3C-SiC (F-43m), Mn on C's site, charge +1, 2 unpaired electrons, Mn relaxed off the site, like an interstitial beside a vacancy, no free-carrier scattering, 1e20 defects/cm³ | r2SCAN + T-matrix and Boltzmann transport (remark: this method missed its lab check on dopants that give free carriers; leaves out scattering by the defect's spin or reorientation; may not be converged in the phonon mesh) | lattice thermal conductivity at 300 K with defect scattering from the mass difference only: 279 W/m·K
cubic C (No. 227), nitrogen interstitial defect (N_i), charge +1, no free-carrier scattering | r2SCAN + T-matrix and Boltzmann transport (remark: this method missed its lab check on dopants that give free carriers) | phononic thermal conductivity at 300 K with 1 × 10¹⁷ defects per cubic centimeter: 2310 W/m·K | lattice thermal conductivity (LTC) with 1 × 10^18 defects/cm^3 at T = 300 K: 2110 W/m·K | phononic thermal conductivity at 300 K with 1 × 10¹⁹ defects per cubic centimetre: 1360 W/m·K | phononic thermal conductivity at 300 K with 1 × 10²⁰ defects per cubic centimeter: 473 W/m·K